Simulation summary

With r²SCAN, we obtain for gamma′-V2O5 (Pnma) (element: Li) a mean binding energy of Li in the voids of 3.61 eV, a mean voltage on filling with Li of 3.61 V, a swelling on filling with Li of -1.3 %, a Li atoms taken up per formula unit of 0.5 and an energy above rivals once filled with Li of 1 meV per atom.
With r²SCAN, we obtain for Ti3MnFe4Co4Si4 (Fm-3m, #225) a formation energy of -0.50 eV/atom.
With r²SCAN+rVV10, we obtain for TiCoZnSb2 (Cm) a density of 6.91 g/cm³, an energy above competing phases of 70 meV/atom, a cohesive energy of 3.79 eV/atom and a states at Fermi level of 0.10 per eV per atom.
With r²SCAN+DMFT at 600 K with a fixed double counting, we obtain for Ti3Mn3GeSi2 (Pnma) a magnetic ions' share of the states at the poorer edge of the gap by DMFT, taken as 0 if there is no gap or a wide band sets it of 0.00 %.
With r²SCAN+rVV10, we obtain for La2SbO5 (P21/c, #14) a density of 6.50 g/cm³, an energy above competing phases of 64 meV/atom and a cohesive energy of 6.18 eV/atom.
With r²SCAN, we obtain for the (001) surface of TlNi2Te2 (I4/mmm) a work function of 3.27 eV.
Calculations on Mg2Sb2O7 (Fd-3m, #227) with r²SCAN yield a density of 5.26 g/cm³, an energy above competing phases of 143 meV/atom and a cohesive energy of 4.58 eV/atom.
Calculations on ScTh3P2O3N (P21/m, #11) with r²SCAN yield a calculated band gap of 0.86 eV.
With r²SCAN+rVV10, we obtain for Ge5Se4S (Pnma, #62) a formation energy of -0.22 eV/atom.
Calculations on Bi2WO7 (P2) with r²SCAN+rVV10 yield a volume of 14.4 Å³/atom.
With r²SCAN+U, we obtain for MnV3O6 (P1, #1) a largest atomic moment of 4.08 μB, a magnetisation of 0.00 T and a lead of parallel spins over the best other order of -12.2 meV per magnetic atom.
Calculations on Sr2SnI3 (P-3m1, #164) (gap: HSE06, wavelength: 589, thickness: 500) with r²SCAN+rVV10 yield a calculated Kane energy of the transition across the least direct gap of 0.01 eV.
With r²SCAN, we obtain for a (010)-oriented Ti2Mn2FeAl surface (Cmcm, #63) a surface energy of 2.20 J/m2.
With r²SCAN, we obtain for a (112)-oriented Ni4PdPt surface (P4/mmm, #123) a surface energy of 1.90 J/m2.
Calculations on Ca2Pd2O5 (P42/m, #84) with r²SCAN yield a net magnetic moment of 0.22 μB/atom.
With HSE06, we obtain for BiTiOsO6 (Pna21, #33) a formation energy of -1.75 eV/atom.
Calculations on La2Ge2VN5 (C2, #5) with r²SCAN yield a density of 5.91 g/cm³, an energy above competing phases of 237 meV/atom and a cohesive energy of 5.27 eV/atom.
Calculations on Hf25Te52 (P-3, #147) with rev-vdW-DF2 yield a net magnetic moment of 0.00 μB/atom.
Calculations on Li2MnN2 (P42/nmc, #137) with r²SCAN (remark: the magnetic order is undecided) yield a largest atomic moment of 2.56 μB, a magnetisation of 0.00 T, a size of the spin polarisation at Fermi level of 0.00 % and a lead of parallel spins over the best other order of -2 meV per magnetic atom.
Calculations on tetragonal BaTiO3 with r²SCAN yield a net magnetic moment of 0.00 μB/atom.
Calculations on Ir2Au3 (I4/mmm) with r²SCAN yield a formation energy of 0.44 eV/atom.
Calculations on NbBO4 (I41/amd, #141) with HSE06 yield a calculated band gap of 4.24 eV.
With r²SCAN+U, we obtain for CaCu3Ni2W2O12 (Pn-3) a formation energy of -1.75 eV/atom.
With r²SCAN, we obtain for a (001)-oriented CuV8O20 surface (Amm2, #38) a surface energy of 0.13 J/m2.
Calculations on MnCuAl (Imma) with r²SCAN yield a formation energy of -0.22 eV/atom.
With r²SCAN+rVV10, we obtain for Al2HfTe5 (P-1, #2) a net magnetic moment of 0.00 μB/atom.
Calculations on YGa3O6 (P42/nmc, #137) with r²SCAN yield a net magnetic moment of 0.00 μB/atom.
Calculations on Sc2MoO5 (P21/c) with r²SCAN yield a formation energy of -3.16 eV/atom.
With r²SCAN+rVV10, we obtain for BiGeTe3 (P-31m, #162) a volume of 34.0 Å³/atom.
Calculations on InAsSe3 (Fdd2) with r²SCAN+rVV10 yield a net magnetic moment of 0.00 μB/atom.
Calculations on MgW3O8 (C2/m, #12) with r²SCAN+U yield a largest atomic moment of 0.91 μB, a magnetisation of 0.34 T and a lead of parallel spins over the best other order of 7 meV per magnetic atom.
With r²SCAN+U, we obtain for Mo2SbO6 (P42/mnm, #136) a bulk modulus of 226 GPa.